DFT results

## near-interfacial V_O defect containing 2 added H atoms, a-HfO2 on a-InGa3Zn2O8, 6.3 Å into the a-InGa3Zn2O8 from interface 1
HSE06 hybrid DFT results
remark: one site in one model; the passivant doesn't stay bonded at the defect; a nearby site is lower; a lower state of another sort isn't counted; not checked against measurements
Eb (positive = bound) vs. 2 isolated interstitial H atoms 4.9 Å into a-InGa3Zn2O8, EF at the CBM of a-InGa3Zn2O8: -1.03 eV